ordered Ga0.5Al0.5Sb (P-4m2), Sn_Ga defect, chemically ordered alloy | DD-RSH-CAM (remark: this method missed its lab check) | highest stable charge 1 e | lowest stable charge 0.00 e
B-Nb2O5 (C2/c), Ni on Nb's site | hybrid DFT (HSE06) (remark: a further charge may be stable; this method missed its lab check) | highest stable charge 3 e | lowest stable charge -3 e
ordered Ga0.25Al0.75P (P-43m), Cu_Al defect, chemically ordered alloy | DD-RSH-CAM (remark: this method missed its lab check) | highest stable charge 0.00 e | lowest stable charge -2 e
wurtzite CdSe, K_Cd defect | DD-RSH-CAM (remark: a lower state may be missing; a further charge may be stable; this method missed its lab check) | highest stable charge 1 e | lowest stable charge -1 e
luzonite Ga0.75Al0.25As (P-43m), Ag_Ga defect, chemically ordered alloy | r2SCAN with HSE06 band edges | highest stable charge 0.00 e | lowest stable charge -2 e
normal spinel MgAl2O4, Ti_i defect | DD-RSH-CAM (remark: a lower state may be missing; a further charge may be stable; this method missed its lab check) | highest stable charge 4 e | lowest stable charge -2 e
MgZnSe2 (P-4m2), Al on Zn's site, an ordered alloy | DD-RSH-CAM (remark: this method missed its lab check) | highest stable charge 1 e | lowest stable charge 0.00 e
4H-SiC, B_Si defect, Wyckoff 2b site, 4-fold coordinated by C, mean neighbour distance 1.89 Å | DD-RSH-CAM (remark: a further charge may be stable; this method missed its lab check) | highest stable charge 0.00 e | lowest stable charge -1 e
ordered In0.125Al0.875N (Cm), Pt_i defect, chemically ordered alloy | hybrid DFT (HSE06) (remark: a further charge may be stable; a lower state may be missing; this method missed its lab check) | highest stable charge 4 e | lowest stable charge 0.00 e
Zn4SeS3 (P-43m), interstitial Co, an ordered alloy | DD-RSH-CAM (remark: a lower state may be missing; a further charge may be stable; this method missed its lab check) | highest stable charge 2 e | lowest stable charge 0.00 e
cristobalite-like GeSe2 (I-42d), Ru on Ge's site | r2SCAN+rVV10 with HSE06 band edges | highest stable charge 1 e | lowest stable charge -3 e
ordered Sc0.125Al0.875N (Cm), Ta_i defect, chemically ordered alloy | r2SCAN with HSE06 band edges (remark: a lower state may be missing; a further charge may be stable) | highest stable charge 5 e
Aurivillius-phase SrBi2Ta2O9 (Cmc21), Co_i defect | hybrid DFT (HSE06) (remark: a lower state may be missing; a further charge may be stable; this method missed its lab check) | highest stable charge 5 e | lowest stable charge 0.00 e
ordered AlSb0.75As0.25 (P-43m), Ag_i defect, chemically ordered alloy | hybrid DFT (HSE06) (remark: a lower state may be missing; this method missed its lab check) | highest stable charge 1 e | lowest stable charge 0.00 e
InAl3As4 (P-43m), Br on As's site, an ordered alloy | hybrid DFT (HSE06) | highest stable charge 2 e | lowest stable charge 0.00 e
MgZn3Se4 (P-43m), interstitial Fe, an ordered alloy | r2SCAN with HSE06 band edges (remark: a lower state may be missing; a further charge may be stable; a charge may not be stable) | highest stable charge 3 e
AlSb, Se_Sb defect | hybrid DFT (HSE06) (remark: this method missed its lab check) | highest stable charge 1 e | lowest stable charge 0.00 e
GaSb, Re_Ga defect | DD-RSH-CAM | highest stable charge 0.00 e | lowest stable charge -1 e
fluorite cerium dioxide, manganese atom occupying a cerium lattice site | r2SCAN with HSE06 band edges (remark: a further charge may be stable; this method missed its lab check) | highest stable charge 3 e | lowest stable charge -1 e
Bi3SbTe6 (R-3m), O_i defect, chemically ordered alloy | DD-RSH-CAM (remark: a charge may not be stable; a lower state may be missing; this method missed its lab check) | highest stable charge 0.00 e | lowest stable charge -2 e
ordered In0.5Al0.5P (P-4m2), Ba_Al defect | r2SCAN with HSE06 band edges (remark: a further charge may be stable; this method missed its lab check) | highest stable charge 2 e | lowest stable charge -1 e
cubic SrTiO3, Ag_i defect | DD-RSH-CAM (remark: a further charge may be stable; a lower state may be missing; this method missed its lab check) | highest stable charge 3 e | lowest stable charge 0.00 e
BiSbTe3 (P2/m), Mn_Sb defect, chemically ordered alloy | hybrid DFT (HSE06) (remark: a further charge may be stable; this method missed its lab check) | highest stable charge 0.00 e | lowest stable charge -1 e
ordered Mg0.5Zn0.5O (Pmc21), Ni_i defect, chemically ordered alloy | r2SCAN with HSE06 band edges (remark: a lower state may be missing; a further charge may be stable) | highest stable charge 2 e | lowest stable charge 0.00 e